Computed values

formula, space group, theory, result, experiment
FeSe, #129, r²SCAN, "calculated smallest direct band-gap energy Eg,dir 0.73 eV", -
CdZn4Te5, P21, HSE06, "calculated smallest direct band-gap energy Eg,dir 2.08 eV", -
NiTiMoO₆, #2, r2SCAN+U, "calculated smallest direct band-gap energy Eg,dir 3.02 eV", -
sodalite-type LaB₃C₃, -, HSE06, "calculated smallest direct band-gap energy Eg,dir 2.51 eV; calculated SOC-corrected band gap 1.25 eV", -
rutile SnO₂, #136, HSE06, "calculated smallest direct band-gap energy Eg,dir 2.93 eV; ρ_calc 6.94 g cm⁻³; E_hull (compound itself excluded from the hull) -458 meV per atom", "band gap 3.6 eV (tetragonal), density 6.95 g/cm³ (cassiterite, single crystal)"
Cs₆K₂AuTl₁₁, #167, HSE06, "calculated smallest direct band-gap energy Eg,dir 0.75 eV", -
antifluorite K₂ReCl₆, #225, HSE06, "calculated smallest direct band-gap energy Eg,dir 3.00 eV", -
chalcopyrite CdSnSb₂, -, HSE06, "calculated smallest direct band-gap energy Eg,dir 0.18 eV; calculated SOC-corrected band gap 0.00 eV", -
Cs₄SiTe₄, #215, HSE06, "calculated smallest direct band-gap energy Eg,dir 2.51 eV", -
Sc₂B₃N₅, #5, r²SCAN, "calculated smallest direct band-gap energy Eg,dir 2.43 eV", -
AuGaTiS₄, #12, r2SCAN+rVV10, "calculated smallest direct band-gap energy Eg,dir 0.58 eV", -
Ge₃MoSe₆, #2, r2SCAN+rVV10, "calculated smallest direct band-gap energy Eg,dir 0.57 eV", -
K₈Ag₂MoS₈, #9, HSE06, "calculated smallest direct band-gap energy Eg,dir 1.57 eV; calculated SOC-corrected band gap 1.55 eV", -
Ba₃(AsO₄)₂, #166, r2SCANh, "calculated smallest direct band-gap energy Eg,dir 6.41 eV; ρ_calc 5.61 g cm⁻³; E_hull (compound itself excluded from the hull) -175 meV per atom", density 5.6 g/cm³ (trigonal)
Nb₂Mo₂O₁₁, #8, HSE06, "calculated smallest direct band-gap energy Eg,dir 3.60 eV", -
GaTi2TaO8, P2/m, r2SCANh, "calculated smallest direct band-gap energy Eg,dir 3.55 eV; ρ_calc 6.18 g cm⁻³", -